Calculated properties

Interstitial N in zinc-blende GaAs (F-43m) (net spin 1 μB at charge 0 and 0 μB at charge -1) was studied in HISS + one-dimensional multiphonon theory with HSE06 coupling (remark: from an extrapolated curve; such values missed their lab check badly, and real capture can be far faster), where its electron capture cross-section σ_n at 300 K via direct multiphonon emission, defect charge q = 0 before capture equals 3.7e-16 cm².
Within HSE06 + one-dimensional multiphonon theory, a titanium dopant on a tungsten site (Ti_{W}) in 2H-WSe2 (P63/mmc) (net spin 0 μB at charge 0 and 1 μB at charge -1) (remark: the spin is unsure; from an extrapolated curve; other routes probably dominate; such values missed their lab check badly, and real capture can be far faster) is found to have a hole capture cross-section σ_p at 300 K via direct multiphonon emission, defect charge q = -1 before capture of 6.1e-18 cm², a hole capture cross-section σ_p at 150 K via direct multiphonon emission, defect charge q = -1 before capture of 1.1e-18 cm², a hole capture cross-section σ_p at 450 K via direct multiphonon emission, defect charge q = -1 before capture of 1.9e-17 cm², a hole trapping coefficient at 300 K via direct multiphonon emission, trap charge state -1 prior to capture of 8.3e-11 cm³/s and a thermal activation energy of σ_p near 300 K, hole capture by the defect in charge state -1 of 0.07 eV.
Within DD-r²SCAN + one-dimensional multiphonon theory with HSE06 coupling, N on O's site next to N on O's site in monoclinic HfO2 (P21/c) (on the O site with 4 Hf neighbours at a mean 2.20 Å and the O site with 4 Hf neighbours at a mean 2.20 Å, net spin 1 μB at charge -1 and 0 μB at charge -2, in a metastable form at charge -2) (remark: one charge is never the lowest (negative U); the pair isn't bound at some charges; the host also self-traps holes; from an extrapolated curve; other routes probably dominate; depends on where the coupling is taken; such values missed their lab check badly, and real capture can be far faster) is found to have a hole capture cross-section σ_p at 300 K via direct multiphonon emission, defect charge q = -2 before capture of 3e-22 cm².
Within DD-r²SCAN + one-dimensional multiphonon theory with HSE06 coupling, a tungsten dopant on a titanium site (W_{Ti}) in rutile TiO2 (net spin 1 μB at charge +1 and 2 μB at charge 0) (remark: depends on the cell's size; from an extrapolated curve; other routes probably dominate; such values missed their lab check badly, and real capture can be far faster) is found to have an electron capture cross-section σ_n at 300 K via direct multiphonon emission, defect charge q = +1 before capture of 2e-16 cm².
Within HSE06 + one-dimensional multiphonon theory, a native oxygen interstitial (O_{i}) in baddeleyite (ZrO2) (net spin 0 μB at charge 0 and 1 μB at charge -1) (remark: a lower electronic state was found; one charge is never the lowest (negative U); one vibration describes it poorly; from an extrapolated curve; such values missed their lab check badly, and real capture can be far faster) is found to have an electron capture cross-section σ_n at 300 K via direct multiphonon emission, defect charge q = 0 before capture of 5.1e-17 cm², an electron capture cross-section σ_n at 150 K via direct multiphonon emission, defect charge q = 0 before capture of 3.2e-18 cm², an electron capture cross-section σ_n at 450 K via direct multiphonon emission, defect charge q = 0 before capture of 2.2e-16 cm², a direct multiphonon electron capture coefficient at 300 K for the defect in charge state 0 of 3.4e-10 cm³/s and a thermal activation energy of σ_n near 300 K, electron capture at q = 0 of 0.10 eV.
Within HSE06 + one-dimensional multiphonon theory, a vacancy of Si next to interstitial O in 4H-SiC (P63mc) (on the quasi-cubic site of Si, net spin 1 μB at charge -1 and 0 μB at charge -2, in a metastable form at charge -1) (remark: the same atoms are lower as another defect; such values missed their lab check badly, and real capture can be far faster) is found to have an electron capture cross-section σ_n at 300 K via direct multiphonon emission, defect charge q = -1 before capture of 4.2e-17 cm², an electron capture cross-section σ_n at 150 K via direct multiphonon emission, defect charge q = -1 before capture of 1.2e-17 cm², an electron capture cross-section σ_n at 450 K via direct multiphonon emission, defect charge q = -1 before capture of 7.3e-17 cm², a direct multiphonon electron capture coefficient at 300 K for the defect in charge state -1 of 8.2e-10 cm³/s and a thermal activation energy of σ_n near 300 K, electron capture at q = -1 of 0.04 eV.
Within DD-r²SCAN + one-dimensional multiphonon theory with HSE06 coupling, a carbon dopant on an aluminum site (C_{Al}) in wurtzite AlN (P63mc) (net spin 0 μB at charge -1 and 1 μB at charge -2, in a metastable form at charge -1) (remark: it has rearranged away from the named sites; one charge is never the lowest (negative U); one vibration describes it poorly; such values missed their lab check badly, and real capture can be far faster) is found to have an electron capture cross-section σ_n at 300 K via direct multiphonon emission, defect charge q = -1 before capture of 7.6e-24 cm².
A vacancy of Zr in ZrSiO4 (I41/amd) (net spin 1 μB at charge -1 and 0 μB at charge -2) was studied in DD-r²SCAN + one-dimensional multiphonon theory with HSE06 coupling (remark: one charge is never the lowest (negative U); the carrier changes its orbital on the way; from an extrapolated curve; near or past the s-wave limit, so it only shows fast capture; such values missed their lab check badly, and real capture can be far faster), where its hole capture cross-section σ_p at 300 K via direct multiphonon emission, defect charge q = -2 before capture equals 2.9e-13 cm².
Within HSE06 + one-dimensional multiphonon theory, a lithium dopant on a zinc site paired with a nitrogen dopant on an oxygen site (Li_{Zn}–N_{O}) in monoclinic InGaZnO4 (P2/m) (with its cations ordered, on the O site with 2 Ga + 2 Zn neighbours at a mean 2.03 Å, net spin 2 μB at charge +2 and 1 μB at charge +1, in a metastable form at charge +1) (remark: one charge is never the lowest (negative U); other routes probably dominate; such values missed their lab check badly, and real capture can be far faster) is found to have a hole capture cross-section σ_p at 300 K via direct multiphonon emission, defect charge q = +1 before capture of 2.8e-19 cm², a hole capture cross-section σ_p at 150 K via direct multiphonon emission, defect charge q = +1 before capture of 2.9e-20 cm², a hole capture cross-section σ_p at 450 K via direct multiphonon emission, defect charge q = +1 before capture of 7.6e-19 cm², a hole trapping coefficient at 300 K via direct multiphonon emission, trap charge state +1 prior to capture of 2.3e-12 cm³/s and a thermal activation energy of σ_p near 300 K, hole capture by the defect in charge state +1 of 0.07 eV.
A selenium dopant on an oxygen site (Se_{O}) in cubic In2O3 (net spin 1 μB at charge +3 and 0 μB at charge +2, in a metastable form at charge +2) was studied in HSE06 + one-dimensional multiphonon theory (remark: it has rearranged away from the named sites; one charge is never the lowest (negative U); from an extrapolated curve; other routes probably dominate; such values missed their lab check badly, and real capture can be far faster), where its electron capture cross-section σ_n at 300 K via direct multiphonon emission, defect charge q = +3 before capture equals 7.8e-15 cm², its electron capture cross-section σ_n at 150 K via direct multiphonon emission, defect charge q = +3 before capture equals 1.6e-14 cm², its electron capture cross-section σ_n at 450 K via direct multiphonon emission, defect charge q = +3 before capture equals 4.8e-15 cm², its direct multiphonon electron capture coefficient at 300 K for the defect in charge state +3 equals 2e-07 cm³/s and its thermal activation energy of σ_n near 300 K, electron capture at q = +3 equals -0.03 eV.
Within DD-r²SCAN + one-dimensional multiphonon theory with HSE06 coupling, Ta on Hf's site in HfZrO4 (Pc) (net spin 1 μB at charge -2 and 0 μB at charge -3) (remark: one charge is never the lowest (negative U); a lower electronic state was found; such values missed their lab check badly, and real capture can be far faster) is found to have an electron capture cross-section σ_n at 300 K via direct multiphonon emission, defect charge q = -2 before capture of 1.6e-17 cm².
A fluorine dopant on an oxygen site paired with a hafnium dopant on a silicon site (F_{O}–Hf_{Si}) in low quartz (SiO2) (net spin 1 μB at charge 0 and 0 μB at charge -1, in a metastable form at charge -1) was studied in r²SCAN + one-dimensional multiphonon theory with HSE06 coupling (remark: it has rearranged away from the named sites; one charge is never the lowest (negative U); one vibration describes it poorly; other routes probably dominate; such values missed their lab check badly, and real capture can be far faster), where its hole capture cross-section σ_p at 300 K via direct multiphonon emission, defect charge q = -1 before capture equals 1.1e-20 cm².